Computed values

* InGaZnO4 (R3m) with B on 6.25% of the Ga sites (7.7×10²⁰ cm⁻³), crystal with Ga and Zn in separate layers, periodic array of neutral dopants, at the undoped r2SCAN lattice, site symmetry m, no spin-orbit coupling: r²SCAN (remark: not checked against measurements; the valence band edge is ill-defined) calculated mean energy of the in-gap impurity band above the valence band maximum 0.23 eV, calculated bottom of the impurity band in the band gap, measured from the valence band maximum 0.20 eV, calculated highest energy of the in-gap dopant band relative to the VB edge 0.26 eV, occupancy of the in-gap impurity band 100 %, B site-projected character of the impurity band (IB) within the bandgap 0.0 %, total projected weight of the in-gap impurity states on B's neighbors 28 %